Simulation summary

[harmonic transition-state theory on optB88-vdW//rev-vdW-DF2] reaction Si2H6* → SiH3SiH2* + H* on Ni-terminated δ-Ni2Si(100) (axes b < a < c) precovered with 5.7 CO per nm², periodic surface cell of 1.05 square nanometres (remark: the same calculation in rev-vdW-DF2 missed its lab check on clean surfaces' barriers; the layer rearranges into a higher form than its reference, and a lower one may exist): log10 of the backward rate constant in s⁻¹ (300 °C, per site at unit coverages) = 9.3